{"formula": "Al solute at the fcc Ir Σ5 (001) twist grain boundary", "case": "one solute atom per 0.74 nm²", "xc": "DFT (PBEsol)", "remark": "the same calculation in r2SCAN missed its lab check", "lowest segregation energy, referenced to a substitutional site in bulk Ir (negative values favour segregation) [eV]": -0.25}